[r2SCAN] Na2AuIn (Cmcm, No. 63): computed band-gap energy = 0.0 eV